We ran harmonic transition-state theory on rev-vdW-DF2 on the reaction Ru(CH3C(CH)C(CH2)CH3)* → Ru* + CH3C(CH)C(CH2)CH3* on Ru(10-15) (remark: this method missed its lab check on barriers; no saddle was found on the path) and found that its 200 °C forward rate constant, log10(k/s⁻¹) is 6.8, its 300 °C forward rate constant, log10(k/s⁻¹) is 8.1, its 400 °C forward rate constant, log10(k/s⁻¹) is 9.0 and its log10 of the backward rate constant in site⁻¹ s⁻¹ at 300 °C and unit coverages is 8.2.
When O in an interstitial position in cubic AlSb (aluminum antimonide) in F4̄3m is calculated with DD-RSH-CAM (remark: a lower state may be missing; spin-orbit coupling matters here, and is left out; may be too deep; a charge may not be stable; a less sure level; this method missed its lab check), the ε(0/−) − Ev is 0.64 eV, the Ec − ε(0/−) is 1.15 eV, the ε(−/2−) − Ev is 0.65 eV and the Ec − ε(−/2−) is 1.14 eV.
When a complex of C incorporated on the O sublattice and H in an interstitial position in monoclinic hafnium oxide in P2₁/c (on O bonded to 3 Hf at 2.08 Å on average, magnetization 0 μB per cell at charge +1 and 1 μB per cell at charge 0) is calculated with DD-r2SCAN (remark: it has rearranged away from the named sites; a lower electronic state was found; one charge is never the lowest (negative U); such values missed their lab check), the vertical optical transition energy for electron ionization at q = 0 is 5.50 eV.
When the reaction Si-H* + Ru(EtCp)(dmpd) → Si-Ru(EtCp)* + Hdmpd (ligand exchange on a hydrogen-ended surface; dmpd = 2,4-dimethylpentadienyl) on dimerized Si(100)-(2×1), θ(H) = 1 ML, one H on every dimer atom (1.18 nm² surface cell) is calculated with HSE06-D3(BJ)//r2SCAN+rVV10 (remark: not checked against measurements), the adsorption energy prior to reaction, negative for binding is -0.74 eV, the reaction energy from separated reactants to separated products is 0.78 eV, the reaction energy for the lowest-energy site found, between separated reactants and separated products is 0.68 eV, the E_rxn with the gaseous product still adsorbed, relative to the separated reactants is -0.82 eV and the ΔE_des of the gaseous product is 1.59 eV.
When H hopping between interstitial positions in A-type lanthanum oxide (path: the lowest for long-range travel within one plane, charge -1) is calculated with PBEsol (remark: not checked against measurements), the lowest principal value of the migration dipole tensor, P_saddle − ⟨P_ground⟩ with the ground state averaged over its orientations (positive when it dilates the lattice) is -1.2 eV, the ΔP2 (ΔP1 ≤ ΔP2 ≤ ΔP3), principal values of the saddle-point elastic dipole minus the orientation-averaged ground-state dipole, positive = expansive is 7.8 eV and the maximum eigenvalue of the elastic dipole difference P_saddle − ⟨Pgs⟩, with ⟨ ⟩ the average over orientations (positive = expansive) is 11.9 eV.
We ran r²SCAN on an H atom (neighbours Zn at 1.66 Å (which has 3 O), Zn at 1.73 Å (3 O); nearest O at 2.65 and 2.75 Å) at an O vacancy holding one H (charge -1; as H on metal; the missing O was bonded to 1 In and 3 Zn; nearest metals Zn at 1.8 Å, Zn at 2.2 Å, In at 2.3 Å, Zn at 2.5 Å and Zn at 3.1 Å) in amorphous indium-zinc oxide (1:5 In:Zn) (remark: such values missed their lab check, which had only other elements; a learned potential made the glass; it may ionize in a larger cell; metals trap two of the electrons, and in HSE06 such forms are almost never as stable as charge +1) and found that its nuclear quadrupole coupling constant C_Q of ²H is 0.067 MHz and its asymmetry parameter of the nuclear quadrupole interaction is 0.21.
When slip by 1/3[1-100] on (0001) in hexagonal ZnO (zinc oxide) in P6₃mc (slip between the narrowly spaced planes (glide set), 10×10²⁰ valence-band holes per cubic centimetre) is calculated with PBEsol on r2SCAN geometries (remark: not checked against measurements), the unstable SFE with out-of-plane relaxation only is 928 mJ/m² and the GSFE at full slip (normal relaxation only) is 52.9 mJ/m².
When the reaction Al(C2H5)2* + F* → Al vacancy + AlF(C2H5)2(g) at a top Al atom (originally bonded to 3 F and 3 O) on fluorine-passivated α-Al₂O₃(0001) with 10.2 fluorine atoms per nm² (rebuilt surface geometry, in-plane cell area 1.37 nm²) is calculated with HSE06-D3(BJ)//r2SCAN+rVV10 (remark: not checked against measurements; a state may be metastable; the starting site has a lower form; the surface has many rebuilt forms, and lower ones may exist), the energy required for desorption of the etch product is 3.71 eV.
We ran r2SCAN-D4/SMD//B3LYP-D4 with no outer waters on the aqueous complexation reaction [Ni(C₂H₃N₃)(H₂O)₅]2+ + C₂H₃N₃ = [Ni(C₂H₃N₃)₂(H₂O)₄]2+ + H₂O (ligand, in any protonation state: 1,2,4-triazole) (remark: the same calculation in ωB97M-V/SMD missed its lab check; the method's mean absolute error on like measurements is 8.8 log units) and found that its log10 K_assoc at T = 25 °C is 2.0.
When wurtzite GaN with Sc on 8.33% of the cation sites ((0001) film at +2% biaxial strain, one quasi-random Ga44Sc4N48 cell) is calculated with r2SCAN+rVV10 (remark: not checked against measurements), the longitudinal acoustic velocity along c (open circuit) is 7.59 km s⁻¹.
When gaseous Cl2 (name: chlorine) is calculated with binary-encounter-Bethe (BEB) theory on Hartree-Fock orbitals with an ωB97M-V threshold (remark: not checked against measurements), the electron collisional ionisation rate coefficient in a Maxwellian plasma with kT_e = 2 eV is 1.1e-16 m³/s, the electron collisional ionisation rate coefficient in a Maxwellian plasma with kT_e = 3 eV is 1.1e-15 m³/s, the electron collisional ionisation rate coefficient in a Maxwellian plasma with kT_e = 5 eV is 7.8e-15 m³/s and the electron collisional ionisation rate coefficient in a Maxwellian plasma with kT_e = 10 eV is 4.3e-14 m³/s.
We ran B2GP-PLYP-D3(BJ)//ωB97X-D3(BJ) on dissociative ionization of gaseous GeF₃Br into GeF₃ + Br⁺ + 2 e⁻ by electron impact (remark: not checked against measurements) and found that its thermochemical threshold at 0 K is 15.07 eV.